[DFT (r2SCAN)] Sc2Ga3AlN6 (C2/m), P substituting for N (next to 2 Al, 1 Ga and 3 Sc), 1 in 18: length of lattice vector a = 10.17 Å, b lattice parameter = 3.102 Å, c-axis length = 8.677 Å, avg. dopant–NN distance (6 neighbors) = 2.360 Å, relative change in mean atomic volume = 4.656 %
[PET-MAD-S 1.6+D3(BJ) (machine-learned potential)] CsMgTlCl6 (P312): ΔH_f = -1.71 eV per atom
[r2SCAN+rVV10] Cs2NiBr5 (No. 107) (remark: doubtful: it includes the strain energy of another functional's geometry): ΔH_f = -1.47 eV per atom
[hybrid DFT (HSE06)] Nb2NiGe2 (C2/m), (100) surface, 17.1 Å film: calculated electronic band gap = 0.00 eV
[DFT (PBEsol)] CaZnGe (No. 157): density of states N(E) averaged over approximately E_F ± 0.4 eV = 0.156 states/eV per atom
[GAM] Ti5Mo3N4 (No. 25), neutral Ti interstitial (Ti_i), 24-atom supercell: density of states N(E) averaged over approximately E_F ± 0.4 eV = 0.632 states/eV per atom
[HISS] K2NaScF6, (100) thin film, about 12 Å thick, with bromine in place of the outermost fluorine: calculated direct band gap = 5.763 eV
[GAM] Fe2C (No. 57), (010) facet, 4.9 Å thick film: magnetization M = 1.41 μ_B/atom
[r2SCAN+D3(BJ)] PoHgSe2 (C2/m), sheet, 3 layers: cleavage energy = 0.52 J m-2
[r2SCAN+D3(BJ)] Nb2WReSe8 (No. 25), Ta replacing Re (TaRe), 1 out of 4: ΔE_sub = -3.39 eV
[TM] Ta3Sn (Pm-3n), As substituting for Sn, 1 in 8: density of states N(E) averaged over approximately E_F ± 0.4 eV = 0.909 states/eV per atom
[optPBE-vdW] LaRu2GeSi (I4mm) (remark: doubtful: it includes the strain energy of another functional's geometry): ΔH_f = -0.74 eV per atom